Relaxed structures from a DFT study of K on Al's site in GaAl3P4 (P-43m)

They can include metastable forms and reference structures, such as a clean host or a free molecule. Learned potentials proposed many of the starting structures, and made any amorphous part.

A periodic cell (Al17Ga6KP24, charge -2), relaxed in r2SCAN with forces of up to 0.17 eV/Å left:
48
Lattice="-5.4726 -5.4726 5.4726 -5.4726 5.4726 5.4726 -5.4726 0 -10.9453" pbc="T T T"
Al -8.206 -0.076 -8.143
P -9.6 -1.44 -6.801
P -6.938 1.165 -6.702
Al -8.182 -2.83 -5.457
Al -8.213 2.63 -5.483
Ga -10.867 5.399 -5.48
Ga -5.501 -0.088 -5.439
P -9.424 -4.299 -4.211
P -9.591 1.329 -4.068
P -4.088 1.309 -4.109
P -12.304 4.072 -4.102
P -6.852 -1.44 -4.04
K -11.19 -2.435 -2.985
Al -5.476 2.701 -2.8
Al -5.49 -2.751 -2.673
Al -8.181 -0.016 -2.67
Al -2.733 -0.026 -2.722
Al -10.937 2.705 -2.735
P -12.279 1.332 -1.392
P -6.797 1.385 -1.365
P -9.563 4.061 -1.362
P -4.099 -1.382 -1.337
P -9.384 -1.239 -1.162
Ga -10.904 -0.018 0.036
Ga -5.47 -0.013 0.025
Al -8.209 2.706 0.004
Al -8.187 -2.738 0.051
P -12.306 -1.448 1.332
P -6.842 4.114 1.334
P -6.839 -1.362 1.432
P -4.061 1.327 1.37
P -9.597 1.406 1.422
Al -5.447 2.755 2.644
Al -13.655 -0.075 2.707
Al -5.531 -2.726 2.791
Al -8.219 0.021 2.75
P -9.645 -1.392 4.014
P -6.81 1.455 4.012
P -4.072 4.034 4.041
P -6.847 -4.153 4.138
P -12.341 1.338 4.117
Al -8.278 -2.738 5.395
Ga -10.942 0.005 5.449
Ga -5.477 0.053 5.403
Al -8.197 2.709 5.483
P -7.36 -0.868 6.325
P -9.667 1.445 6.861
Al -8.281 0.069 8.19

A periodic cell (Al17Ga6KP24), relaxed in r2SCAN with forces of up to 0.12 eV/Å left:
48
Lattice="-5.4726 -5.4726 5.4726 -5.4726 5.4726 5.4726 -5.4726 0 -10.9453" pbc="T T T"
P -9.581 -1.444 -6.823
P -7.149 0.919 -6.393
Ga -10.847 0.094 -5.568
Al -8.191 -2.803 -5.414
Al -8.235 2.731 -5.368
Ga -5.358 -0.126 -5.348
P -9.523 -4.146 -4.102
P -12.252 4.105 -4.111
P -6.83 -1.436 -4.018
P -9.585 1.352 -4.026
K -11.765 -2.731 -2.766
Al -5.468 2.709 -2.775
Al -8.189 -0.039 -2.657
Al -2.691 -0.012 -2.734
Al -10.946 2.746 -2.693
P -14.963 -1.396 -1.411
P -4.065 -1.364 -1.368
P -12.279 1.366 -1.353
P -6.788 1.372 -1.36
P -9.523 4.084 -1.37
P -9.546 -1.365 -1.344
Al -8.202 -2.695 -0.023
Ga -16.29 0.002 0.008
Ga -10.851 -0.011 -0.007
Ga -5.425 0 0.001
Al -8.16 2.731 -0.001
P -6.794 4.118 1.349
P -9.518 -4.108 1.385
P -12.268 -1.376 1.362
P -6.823 -1.344 1.363
P -9.545 1.404 1.377
P -4.022 1.374 1.374
Al -5.521 -2.721 2.732
Al -2.755 -0.12 2.738
Al -13.652 0.008 2.707
Al -8.178 0.033 2.706
Al -5.411 2.775 2.682
Al -10.913 2.702 2.787
P -9.591 -1.343 4.027
P -6.802 1.446 4.03
P -6.795 -4.134 4.11
P -12.304 1.363 4.12
Al -8.247 -2.749 5.341
Ga -10.925 0.02 5.45
Al -8.16 2.766 5.464
P -7.21 -0.908 6.37
P -9.601 1.451 6.817
Al -8.252 0.136 8.209

A periodic cell (Al17Ga6KP24, atomic moments summing to 1 μB), relaxed in r2SCAN:
48
Lattice="-5.4726 -5.4726 5.4726 -5.4726 5.4726 5.4726 -5.4726 0 -10.9453" pbc="T T T"
P -9.59 -1.452 -6.805
P -7.178 0.912 -6.412
Al -8.193 -2.811 -5.414
Ga -5.352 -0.12 -5.376
Al -8.26 2.733 -5.368
P -9.525 -4.172 -4.117
P -12.265 4.09 -4.108
P -6.828 -1.415 -4.044
P -9.591 1.343 -4.031
K -11.556 -2.652 -2.664
Al -8.16 -0.009 -2.672
Al -2.701 -0.016 -2.743
Al -10.95 2.728 -2.699
P -14.983 -1.408 -1.413
P -4.074 -1.36 -1.366
P -12.284 1.357 -1.35
P -6.765 1.398 -1.375
P -9.523 4.081 -1.386
P -9.456 -1.295 -1.288
Al -8.174 -2.699 -0.007
Ga -16.314 -0.015 0.005
Ga -10.848 0.008 0.002
Ga -5.439 -0.001 -0.004
Al -8.167 2.725 -0.012
P -12.264 -1.377 1.335
P -6.806 4.113 1.34
P -9.516 -4.105 1.368
P -6.808 -1.346 1.384
P -9.557 1.424 1.388
P -4.049 1.368 1.374
Al -10.92 -2.74 2.686
Al -5.509 -2.726 2.746
Al -2.782 -0.129 2.72
Al -13.649 -0.005 2.69
Al -8.186 0.034 2.701
Al -5.436 2.764 2.682
Al -10.924 2.724 2.787
P -9.587 -1.339 4.026
P -6.816 1.433 4.042
P -6.804 -4.143 4.103
P -12.31 1.363 4.104
Al -8.262 -2.773 5.345
Ga -10.936 0.012 5.439
Ga -5.396 0.085 5.383
Al -8.177 2.758 5.465
P -7.227 -0.944 6.397
P -9.618 1.437 6.812
Al -8.274 0.128 8.222

A periodic cell (Al17Ga6KP24, charge +2, atomic moments summing to 2 μB), relaxed in r2SCAN:
48
Lattice="-5.4726 -5.4726 5.4726 -5.4726 5.4726 5.4726 -5.4726 0 -10.9453" pbc="T T T"
P -7.163 1.029 -6.523
Al -8.139 -2.704 -5.527
Ga -5.421 -0.071 -5.407
Al -8.284 2.762 -5.414
P -9.263 -4.435 -4.416
P -6.837 -1.411 -4.053
P -9.617 1.358 -4.071
P -4.091 1.354 -4.099
Al -8.125 0.082 -2.768
K -10.954 -2.744 -2.729
Al -5.455 -2.733 -2.676
Al -2.736 -0.021 -2.737
Al -10.948 2.758 -2.736
P -4.099 -1.353 -1.351
P -12.282 1.36 -1.399
P -6.799 1.412 -1.351
P -9.574 4.091 -1.369
P -9.249 -1.058 -1.059
Ga -5.468 -0.002 -0.003
Al -8.205 2.742 0.003
Al -8.13 -2.778 0.076
Ga -10.96 0.075 0.066
P -12.267 -1.411 1.343
P -6.818 -1.336 1.402
P -9.567 1.42 1.409
P -4.11 1.363 1.365
P -6.847 4.118 1.351
Al -10.911 -2.746 2.723
Al -5.507 -2.743 2.748
Al -2.818 -0.081 2.695
Al -8.209 0.017 2.734
Al -5.492 2.739 2.676
Al -13.603 -0.083 2.775
P -6.853 -4.117 4.097
P -4.152 -1.407 4.129
P -9.6 -1.336 4.068
P -12.31 1.361 4.106
P -6.857 1.421 4.064
P -4.109 4.057 4.055
Al -8.288 -2.778 5.394
Ga -5.462 0.074 5.405
Ga -5.523 5.4 5.405
Ga -10.951 -0.003 5.474
Al -8.217 2.742 5.472
P -7.171 -1.059 6.531
P -9.624 1.412 6.824
P -6.847 4.092 6.842
Al -8.296 0.08 8.24

A periodic cell (Al17Ga6KP24, charge +4), relaxed in r2SCAN with forces of up to 0.15 eV/Å left:
48
Lattice="-5.4726 -5.4726 5.4726 -5.4726 5.4726 5.4726 -5.4726 0 -10.9453" pbc="T T T"
P -9.115 -0.843 -6.706
P -7.542 0.739 -6.504
Al -8.327 -2.622 -5.408
Ga -10.881 0.021 -5.442
Ga -5.653 -0.178 -5.291
Al -8.508 2.644 -5.315
P -10.126 -3.649 -4.28
P -11.892 -1.802 -4.305
P -6.963 -1.487 -3.868
P -9.751 1.329 -3.865
Al -2.787 -0.043 -2.935
Al -13.513 -0.221 -2.752
Al -8.199 0.14 -2.575
Al -11.065 2.798 -2.65
K -10.929 -2.793 -1.483
P -4.027 -1.486 -1.524
P -12.515 1.447 -1.358
P -6.686 1.457 -1.442
P -6.937 -4.089 -1.316
P -9.711 4.143 -1.294
P -9.271 -0.56 -0.483
Ga -5.356 -0.025 -0.175
Al -8.099 2.797 -0.143
Ga -11.405 0.087 0.089
Al -8.075 -2.638 0.232
P -9.267 1.12 1.095
P -4.078 1.452 1.141
P -9.675 -4.07 1.261
P -6.803 4.081 1.295
P -6.522 -1.356 1.413
P -12.575 -1.347 1.449
Al -2.651 0.095 2.285
Al -5.4 -3.06 2.462
Al -5.419 2.718 2.644
Al -10.909 -2.63 2.668
Al -7.988 -0.058 2.738
Al -13.921 0.116 2.841
Al -10.995 2.604 2.768
P -6.866 -4.171 3.876
P -9.501 -1.307 3.995
P -6.71 1.344 4.07
P -4.068 4.054 4.066
Ga -5.517 -5.44 5.284
Al -8.128 -2.757 5.252
Ga -10.92 -0.054 5.406
Al -8.114 2.69 5.356
P -9.331 1.176 6.723
P -6.762 4.075 6.687

A periodic cell (Al17Ga6KP24, charge -1, atomic moments summing to 0.5 μB), relaxed in r2SCAN with forces of up to 0.15 eV/Å left:
48
Lattice="-5.4726 -5.4726 5.4726 -5.4726 5.4726 5.4726 -5.4726 0 -10.9453" pbc="T T T"
Al -8.229 -0.109 -8.187
P -7.147 0.942 -6.431
Al -8.19 -2.792 -5.419
Ga -5.396 -0.116 -5.373
Al -8.237 2.705 -5.392
P -9.501 -4.173 -4.123
P -12.266 4.101 -4.104
P -6.815 -1.439 -4.017
P -9.595 1.367 -4.028
K -11.618 -2.695 -2.758
Al -8.178 -0.02 -2.679
Al -2.701 -0.012 -2.733
Al -10.952 2.735 -2.693
P -14.972 -1.396 -1.414
P -4.071 -1.373 -1.362
P -6.782 1.378 -1.367
P -9.53 4.083 -1.368
P -9.49 -1.326 -1.313
P -12.291 1.366 -1.35
Al -8.193 -2.701 -0.005
Ga -16.302 -0.013 0.007
Ga -10.857 -0.007 -0.005
Ga -5.425 0.005 0.006
Al -8.166 2.728 -0.004
P -12.278 -1.385 1.343
P -6.802 4.12 1.344
P -9.529 -4.119 1.378
P -6.823 -1.341 1.376
P -9.549 1.404 1.386
P -4.027 1.372 1.372
Al -10.943 -2.752 2.685
Al -5.529 -2.724 2.747
Al -13.65 -0.011 2.702
Al -8.178 0.035 2.723
Al -5.416 2.777 2.675
Al -10.925 2.699 2.793
P -9.601 -1.355 4.018
P -6.791 1.453 4.028
P -6.813 -4.138 4.117
P -4.124 -1.447 4.119
P -12.309 1.352 4.123
Al -8.245 -2.726 5.36
Ga -10.92 0.014 5.449
Ga -5.389 0.088 5.388
Al -8.162 2.751 5.471
P -7.213 -0.913 6.384
P -9.62 1.452 6.829
Al -8.25 0.12 8.195

A periodic cell (Al17Ga6KP24, charge +1, atomic moments summing to 0.5 μB), relaxed in r2SCAN:
48
Lattice="-5.4726 -5.4726 5.4726 -5.4726 5.4726 5.4726 -5.4726 0 -10.9453" pbc="T T T"
P -9.572 -1.433 -6.844
P -7.177 0.95 -6.467
Al -8.225 -2.816 -5.434
Ga -5.404 -0.128 -5.414
Al -8.288 2.719 -5.403
P -9.578 -4.111 -4.091
P -6.83 -1.464 -4.059
P -9.633 1.336 -4.058
P -4.082 1.332 -4.119
P -12.277 4.087 -4.127
Al -8.105 0.046 -2.79
Al -2.705 -0.03 -2.755
Al -10.968 2.74 -2.709
K -11.425 -2.438 -2.431
P -15.018 -1.389 -1.397
P -4.075 -1.37 -1.376
P -12.306 1.347 -1.378
P -6.774 1.394 -1.385
P -9.541 4.078 -1.398
P -9.227 -1.094 -1.085
Al -8.115 -2.815 0.042
Ga -16.347 0.013 0.017
Ga -5.442 -0.012 -0.02
Al -8.176 2.732 -0.028
Ga -10.939 0.059 0.056
P -12.284 -1.404 1.34
P -6.813 4.098 1.336
P -6.81 -1.356 1.371
P -9.544 1.411 1.387
P -4.077 1.353 1.355
Al -10.906 -2.746 2.689
Al -5.504 -2.743 2.737
Al -2.761 -0.093 2.683
Al -13.691 0.001 2.666
Al -8.182 0.011 2.71
Al -5.434 2.759 2.683
Al -10.923 2.709 2.794
P -9.563 -1.361 4.048
P -6.821 1.423 4.03
P -6.815 -4.148 4.087
P -12.305 1.314 4.083
Al -8.236 -2.806 5.379
Ga -10.928 -0.014 5.446
Ga -5.423 0.045 5.363
Al -8.177 2.744 5.454
P -7.19 -1.009 6.432
P -9.61 1.425 6.802
Al -8.29 0.09 8.197

A periodic cell (Al17Ga6KP24, charge +1, atomic moments summing to 0.5 μB), relaxed in r2SCAN:
48
Lattice="-5.4726 -5.4726 5.4726 -5.4726 5.4726 5.4726 -5.4726 0 -10.9453" pbc="T T T"
P -7.176 0.936 -6.48
Al -8.233 -2.82 -5.427
Ga -5.383 -0.131 -5.41
Al -8.298 2.715 -5.396
P -9.589 -4.117 -4.081
P -6.828 -1.45 -4.076
P -9.63 1.33 -4.053
P -4.077 1.34 -4.115
P -12.276 4.081 -4.129
Al -8.098 0.048 -2.785
Al -2.705 -0.031 -2.755
Al -10.967 2.732 -2.709
K -11.376 -2.411 -2.388
P -4.077 -1.37 -1.378
P -12.312 1.349 -1.371
P -6.769 1.396 -1.382
P -9.536 4.074 -1.402
P -9.208 -1.079 -1.064
Al -8.102 -2.813 0.049
Ga -16.348 0.008 0.014
Ga -5.435 -0.009 -0.019
Al -8.173 2.732 -0.027
Ga -10.94 0.066 0.062
P -12.298 -1.401 1.326
P -6.813 4.102 1.332
P -6.801 -1.35 1.377
P -9.544 1.417 1.389
P -4.072 1.358 1.361
Al -10.918 -2.736 2.682
Al -5.5 -2.75 2.736
Al -2.787 -0.125 2.676
Al -13.69 0.001 2.668
Al -8.185 0.014 2.71
Al -5.444 2.758 2.682
Al -10.924 2.72 2.785
P -9.577 -1.36 4.032
P -6.822 1.419 4.033
P -6.815 -4.151 4.085
P -4.115 -1.447 4.113
P -12.301 1.323 4.074
Al -8.258 -2.807 5.353
Ga -10.932 -0.016 5.436
Ga -5.423 0.055 5.359
Al -8.181 2.742 5.451
P -7.188 -1.026 6.436
P -9.616 1.418 6.794
Al -8.294 0.097 8.201
P -9.541 -1.395 9.543

A periodic cell (Al17Ga6KP24, charge +1, atomic moments summing to 1.5 μB), relaxed in r2SCAN:
48
Lattice="-5.4726 -5.4726 5.4726 -5.4726 5.4726 5.4726 -5.4726 0 -10.9453" pbc="T T T"
P -7.17 0.948 -6.508
Al -8.236 -2.824 -5.43
Ga -5.393 -0.127 -5.422
Al -8.298 2.712 -5.402
P -9.595 -4.124 -4.084
P -6.835 -1.448 -4.083
P -9.628 1.324 -4.056
P -4.081 1.341 -4.124
P -12.281 4.078 -4.134
Al -2.712 -0.03 -2.76
Al -8.091 0.056 -2.783
Al -10.968 2.728 -2.718
K -11.311 -2.383 -2.365
P -4.077 -1.37 -1.377
P -12.309 1.348 -1.373
P -6.768 1.405 -1.379
P -9.543 4.073 -1.405
P -9.179 -1.048 -1.033
Ga -16.353 0.004 0.012
Ga -5.437 -0.008 -0.022
Al -8.179 2.736 -0.026
Al -8.095 -2.813 0.053
Ga -10.942 0.073 0.073
P -12.297 -1.404 1.327
P -6.817 4.1 1.334
P -6.796 -1.352 1.382
P -9.546 1.425 1.397
P -4.079 1.357 1.356
Al -5.495 -2.755 2.74
Al -10.915 -2.735 2.682
Al -2.79 -0.124 2.667
Al -13.695 -0.002 2.667
Al -8.188 0.01 2.711
Al -5.448 2.751 2.682
Al -10.929 2.729 2.785
P -9.581 -1.359 4.034
P -6.827 1.413 4.035
P -6.818 -4.155 4.084
P -4.112 -1.446 4.113
P -12.304 1.323 4.069
P -4.077 4.071 4.07
Al -8.261 -2.809 5.352
Ga -10.937 -0.018 5.437
Ga -5.428 0.049 5.36
Al -8.186 2.737 5.451
P -7.183 -1.044 6.448
P -9.616 1.409 6.795
Al -8.293 0.086 8.206

A periodic cell (Al17Ga6KP24, charge +3, atomic moments summing to 0.5 μB), relaxed in r2SCAN:
48
Lattice="-5.4726 -5.4726 5.4726 -5.4726 5.4726 5.4726 -5.4726 0 -10.9453" pbc="T T T"
P -6.83 -1.36 -9.55
Al -8.28 -0.267 -8.074
P -9.413 4.003 -6.808
P -7.113 0.562 -6.05
Ga -4.947 0.064 -5.551
Al -8.354 -2.852 -5.504
Al -8.252 2.587 -5.216
P -7.055 -1.115 -4.442
P -9.54 -4.14 -4.011
P -9.797 1.312 -4.022
Al -5.411 -2.632 -2.884
Al -2.599 -0.114 -2.755
Al -8.252 0.07 -2.756
Al -5.375 2.638 -2.728
Al -11.034 2.745 -2.675
K -11.868 -2.712 -2.607
P -6.787 -4.013 -1.511
P -9.424 4.019 -1.454
P -4.092 -1.35 -1.439
P -12.397 1.313 -1.416
P -6.745 1.327 -1.375
P -9.436 -1.3 -1.3
Ga -10.97 -0.014 -0.069
Al -8.097 -2.718 -0.045
Ga -5.422 -0.058 0.013
Al -8.092 2.708 -0.042
Ga -16.27 -0.065 0.087
P -9.586 1.409 1.258
P -6.724 4.117 1.26
P -9.337 -4.071 1.436
P -12.186 -1.436 1.398
P -6.881 -1.295 1.359
P -4.061 1.235 1.493
Al -5.624 -2.702 2.735
Al -13.582 -0.008 2.672
Al -8.157 0.168 2.672
Al -5.364 2.814 2.682
P -6.83 1.572 3.989
P -6.71 -4.284 4.077
P -4.3 -1.477 4.166
P -9.218 -1.112 4.408
Ga -5.606 0.095 5.309
Al -8.202 -3.182 5.413
Ga -10.946 0.183 5.456
Al -8.206 2.805 5.453
P -7.624 -1.051 6.076
P -9.671 1.563 6.833
Al -8.416 0.099 8.127

A periodic cell (Al17Ga6KP24, charge +1, atomic moments summing to 0.5 μB), relaxed in r2SCAN:
48
Lattice="-5.4726 -5.4726 5.4726 -5.4726 5.4726 5.4726 -5.4726 0 -10.9453" pbc="T T T"
Al -8.193 -0.043 -8.15
P -9.585 -1.444 -6.818
P -6.854 1.296 -6.83
Al -8.129 -2.792 -5.537
Ga -5.542 -0.037 -5.47
Al -8.18 2.624 -5.499
P -9.231 -4.567 -4.485
P -6.875 -1.435 -4.058
P -9.566 1.317 -4.084
P -4.117 1.283 -4.084
P -12.326 4.04 -4.073
K -10.399 -2.542 -2.945
Al -10.909 2.704 -2.753
Al -5.499 -2.752 -2.673
Al -2.751 -0.072 -2.719
Al -8.115 0.062 -2.714
Al -5.417 2.689 -2.728
P -12.25 1.301 -1.409
P -4.116 -1.413 -1.334
P -6.788 1.39 -1.322
P -9.602 4.057 -1.339
P -9.203 -1.026 -0.93
Ga -5.471 -0.048 0.026
Al -8.225 2.711 0.021
Al -8.159 -2.836 0.114
Ga -10.985 0.022 0.115
P -12.288 -1.474 1.373
P -6.824 -1.392 1.435
P -4.103 1.283 1.393
P -6.85 4.06 1.38
P -9.578 1.392 1.453
Al -5.482 2.664 2.695
Al -5.482 -2.794 2.78
Al -13.635 -0.141 2.783
Al -8.214 -0.023 2.769
P -6.85 -4.175 4.108
P -9.585 -1.391 4.107
P -12.337 1.319 4.121
P -6.851 1.356 4.107
P -4.097 3.969 4.063
Al -8.276 -2.851 5.438
Ga -5.443 0.004 5.436
Ga -5.527 5.309 5.402
Ga -10.964 -0.051 5.492
Al -8.22 2.697 5.501
P -7.125 -1.17 6.592
P -9.615 1.348 6.851
Al -8.287 -0.005 8.258

A periodic cell (Al17Ga6KP24, charge +1, atomic moments summing to 0.5 μB), relaxed in r2SCAN with forces of up to 0.15 eV/Å left:
48
Lattice="-5.4726 -5.4726 5.4726 -5.4726 5.4726 5.4726 -5.4726 0 -10.9453" pbc="T T T"
P -7.152 0.94 -6.445
Al -8.196 -2.784 -5.452
Ga -5.353 -0.109 -5.416
Al -8.255 2.733 -5.408
P -9.525 -4.1 -4.102
P -6.795 -1.443 -4.083
P -9.605 1.358 -4.072
P -12.252 4.118 -4.138
Al -8.103 0.031 -2.801
Al -2.675 -0.017 -2.766
Al -10.945 2.761 -2.729
K -11.618 -2.552 -2.606
P -14.974 -1.369 -1.422
P -4.053 -1.363 -1.407
P -12.296 1.38 -1.403
P -6.772 1.387 -1.397
P -9.516 4.094 -1.416
P -9.312 -1.181 -1.202
Al -8.114 -2.792 0
Ga -16.314 0.036 0
Ga -10.937 0.039 -0.008
Ga -5.41 0.003 -0.042
Al -8.155 2.745 -0.046
P -12.271 -1.386 1.329
P -6.806 -1.331 1.33
P -9.528 1.395 1.328
P -4.035 1.38 1.341
P -6.786 4.116 1.313
P -9.518 -4.12 1.353
Al -10.909 -2.749 2.669
Al -5.505 -2.718 2.703
Al -2.754 -0.095 2.69
Al -13.65 0.015 2.67
Al -8.171 0.029 2.678
Al -10.893 2.706 2.748
Al -5.407 2.786 2.662
P -9.569 -1.341 4.008
P -6.805 1.449 3.996
P -6.79 -4.124 4.073
P -4.103 -1.424 4.089
P -12.27 1.34 4.067
Al -8.233 -2.764 5.329
Ga -5.392 0.091 5.337
Ga -10.906 0.012 5.425
Al -8.15 2.773 5.432
P -7.198 -0.932 6.365
P -9.597 1.462 6.776
Al -8.274 0.139 8.171

A periodic cell (Al17Ga6KP24, atomic moments summing to 1 μB), relaxed in r2SCAN with forces of up to 0.12 eV/Å left:
48
Lattice="-5.4726 -5.4726 5.4726 -5.4726 5.4726 5.4726 -5.4726 0 -10.9453" pbc="T T T"
P -7.083 1.052 -6.618
Ga -5.479 -0.118 -5.454
Al -8.27 2.647 -5.451
Ga -10.896 5.439 -5.463
Al -8.243 -2.838 -5.444
P -9.59 -4.156 -4.111
P -6.844 -1.473 -4.074
P -9.641 1.323 -4.065
P -4.119 1.306 -4.123
Al -2.745 -0.053 -2.759
Al -8.117 0.034 -2.795
Al -10.986 2.706 -2.719
K -11.233 -2.295 -2.459
P -4.106 -1.395 -1.368
P -12.323 1.316 -1.378
P -6.788 1.383 -1.382
P -9.577 4.053 -1.391
P -9.176 -1.049 -1.016
Ga -5.456 -0.02 -0.008
Al -8.202 2.718 -0.029
Al -8.137 -2.834 0.062
Ga -10.954 0.045 0.078
P -12.327 -1.426 1.326
P -6.835 4.077 1.339
P -6.818 -1.376 1.386
P -4.09 1.328 1.369
P -9.569 1.409 1.404
Al -10.939 -2.752 2.677
Al -2.768 -0.108 2.724
Al -13.72 -0.033 2.671
Al -8.204 -0.006 2.714
Al -5.459 2.73 2.686
Al -5.523 -2.777 2.751
Al -10.961 2.705 2.794
P -9.597 -1.385 4.03
P -6.836 1.392 4.04
P -6.849 -4.187 4.082
P -4.132 -1.472 4.092
P -12.333 1.302 4.084
P -4.088 4.049 4.072
Al -8.276 -2.831 5.364
Ga -10.956 -0.04 5.436
Ga -5.434 0.013 5.368
Al -8.202 2.714 5.457
P -7.211 -1.06 6.433
P -9.644 1.392 6.8
P -6.839 4.058 6.822
Al -8.311 0.055 8.188

A periodic cell (Al17Ga6KP24, atomic moments summing to 1 μB), relaxed in r2SCAN:
48
Lattice="-5.4726 -5.4726 5.4726 -5.4726 5.4726 5.4726 -5.4726 0 -10.9453" pbc="T T T"
Al -8.199 -0.016 -8.173
P -6.863 1.303 -6.842
Al -8.135 -2.759 -5.564
Ga -5.533 -0.016 -5.499
Al -8.19 2.652 -5.535
P -9.24 -4.506 -4.481
P -6.864 -1.406 -4.086
P -9.571 1.349 -4.123
P -4.104 1.318 -4.118
K -10.522 -2.497 -2.978
Al -8.12 0.09 -2.751
Al -10.913 2.728 -2.785
Al -5.485 -2.723 -2.705
Al -2.739 -0.031 -2.749
P -4.109 -1.375 -1.362
P -12.262 1.343 -1.444
P -6.777 1.42 -1.362
P -9.592 4.084 -1.38
P -9.211 -1.012 -0.99
Ga -5.464 -0.011 0.003
Al -8.216 2.741 -0.016
Al -8.144 -2.786 0.084
Ga -10.985 0.053 0.068
P -12.28 -1.455 1.33
P -6.843 4.099 1.342
P -6.816 -1.354 1.417
P -4.089 1.332 1.358
P -9.582 1.421 1.406
Al -10.89 -2.745 2.7
Al -13.62 -0.112 2.736
Al -8.209 0.023 2.738
Al -5.467 2.717 2.659
Al -5.484 -2.743 2.761
P -4.098 4.028 4.036
P -6.858 -4.129 4.087
P -9.587 -1.357 4.058
P -4.118 -1.4 4.112
P -12.328 1.352 4.089
P -6.84 1.415 4.059
Al -8.256 -2.767 5.423
Ga -5.484 0.036 5.411
Ga -5.519 5.361 5.381
Ga -10.948 -0.013 5.457
Al -8.216 2.726 5.472
P -7.098 -1.147 6.591
P -9.626 1.396 6.83
P -6.854 4.08 6.839
Al -8.269 0.025 8.197

A periodic cell (Al17Ga6KP24, charge -1, atomic moments summing to 0.5 μB), relaxed in r2SCAN with forces of up to 0.14 eV/Å left:
48
Lattice="-5.4726 -5.4726 5.4726 -5.4726 5.4726 5.4726 -5.4726 0 -10.9453" pbc="T T T"
Al -8.174 -0.016 -8.094
P -9.533 4.038 -6.862
P -9.572 -1.394 -6.752
P -6.839 1.289 -6.752
Al -8.088 -2.759 -5.468
Ga -10.914 0.114 -5.496
Al -8.144 2.677 -5.46
Ga -10.888 5.381 -5.474
Ga -5.473 -0.007 -5.416
P -9.16 -4.486 -4.37
P -9.525 1.369 -4.057
P -6.82 -1.378 -4.026
P -12.285 4.103 -4.048
K -10.95 -2.645 -3.369
Al -5.455 -2.728 -2.677
Al -2.698 -0.004 -2.678
Al -10.87 2.746 -2.725
Al -5.427 2.697 -2.739
Al -8.175 -0.001 -2.627
Al -13.733 0.11 -2.64
P -12.205 1.377 -1.371
P -6.825 -4.085 -1.317
P -4.079 -1.367 -1.318
P -9.474 -1.311 -1.252
P -6.78 1.391 -1.317
P -9.539 4.097 -1.316
Ga -10.861 -0.016 0.047
Al -8.178 2.738 0.041
Al -8.191 -2.695 0.052
Ga -5.447 -0.008 0.052
P -9.512 -4.132 1.411
P -12.229 -1.438 1.386
P -6.829 -1.341 1.445
P -4.055 1.344 1.409
P -9.561 1.411 1.428
P -6.81 4.13 1.389
Al -5.433 2.752 2.691
Al -5.494 -2.689 2.813
Al -13.558 -0.098 2.807
Al -8.199 0.04 2.774
P -9.61 -1.344 4.08
P -6.819 1.459 4.08
P -6.806 -4.107 4.179
Al -8.282 -2.73 5.436
Ga -10.926 0.037 5.507
Al -8.186 2.756 5.531
P -7.283 -0.899 6.475
P -9.621 1.451 6.903

A periodic cell (Al17Ga6KP24, charge -1, atomic moments summing to 0.5 μB), relaxed in r2SCAN with forces of up to 0.14 eV/Å left:
48
Lattice="-5.4726 -5.4726 5.4726 -5.4726 5.4726 5.4726 -5.4726 0 -10.9453" pbc="T T T"
P -7.334 0.839 -6.34
Al -8.243 -2.79 -5.434
Ga -5.426 -0.115 -5.369
Al -8.333 2.749 -5.378
P -9.542 -4.182 -4.147
P -6.867 -1.429 -4.028
P -9.652 1.363 -4.043
Al -2.742 -0.004 -2.754
Al -5.485 -2.758 -2.685
Al -8.21 0.015 -2.692
Al -11.002 2.74 -2.706
K -11.512 -2.867 -2.474
P -6.865 -4.119 -1.367
P -4.112 -1.356 -1.372
P -12.341 1.379 -1.366
P -6.813 1.405 -1.379
P -9.579 4.098 -1.39
P -9.472 -1.265 -1.284
Al -8.201 -2.685 -0.011
Ga -16.352 -0.001 -0.028
Ga -10.902 0.027 -0.02
Ga -5.473 0.014 -0.006
Al -8.208 2.747 -0.016
P -12.302 -1.385 1.321
P -4.079 1.391 1.347
P -6.837 4.129 1.331
P -9.568 -4.093 1.358
P -1.363 -1.36 1.351
P -6.845 -1.337 1.385
P -9.588 1.421 1.377
Al -10.959 -2.727 2.691
Al -5.543 -2.736 2.739
Al -2.85 -0.125 2.702
Al -13.681 -0.005 2.674
Al -8.215 0.045 2.716
Al -5.468 2.771 2.673
P -9.607 -1.351 4.021
P -6.838 1.453 4.031
P -6.862 -4.128 4.094
P -4.177 -1.433 4.127
Al -8.235 -2.687 5.392
Ga -10.941 0.012 5.437
Ga -5.504 0.067 5.407
Al -8.211 2.753 5.46
P -7.06 -1.113 6.573
P -9.639 1.435 6.821
Al -8.24 0.079 8.141
P -9.548 -1.383 9.504

A periodic cell (Al17Ga6KP24, charge -2), relaxed in r2SCAN:
48
Lattice="-5.4726 -5.4726 5.4726 -5.4726 5.4726 5.4726 -5.4726 0 -10.9453" pbc="T T T"
Al -8.204 -0.054 -8.194
P -9.554 -1.417 -6.818
P -6.959 1.173 -6.727
Al -8.162 -2.805 -5.474
Ga -5.488 -0.058 -5.467
Al -8.198 2.666 -5.504
Ga -10.877 5.41 -5.522
P -9.429 -4.283 -4.258
P -6.826 -1.408 -4.057
P -9.573 1.362 -4.103
P -12.285 4.088 -4.12
Al -2.701 -0.008 -2.76
Al -10.913 2.729 -2.754
Al -5.457 -2.702 -2.675
Al -8.11 0.082 -2.73
K -10.796 -2.416 -2.601
P -4.071 -1.341 -1.355
P -12.263 1.364 -1.413
P -6.72 1.456 -1.402
P -9.543 4.091 -1.389
P -9.103 -0.95 -0.959
Ga -5.447 0.021 0.004
Ga -10.895 0.068 0.045
Al -8.176 2.734 -0.031
Al -8.114 -2.725 0.057
P -9.536 -4.134 1.337
P -12.26 -1.414 1.307
P -4.048 1.364 1.344
P -6.803 4.115 1.325
P -6.759 -1.363 1.432
P -9.561 1.466 1.426
Al -10.865 -2.704 2.662
Al -13.637 -0.05 2.665
Al -8.168 0.043 2.707
Al -5.419 2.754 2.659
Al -5.447 -2.731 2.782
P -9.556 -1.337 4.02
P -6.796 1.445 4.028
P -6.817 -4.135 4.091
P -12.307 1.357 4.084
Al -8.213 -2.719 5.393
Ga -10.912 0.014 5.432
Ga -5.473 0.033 5.404
Al -8.175 2.74 5.459
P -7.063 -1.145 6.559
P -9.599 1.423 6.825
Al -8.211 0.04 8.136
P -9.52 -1.407 9.496
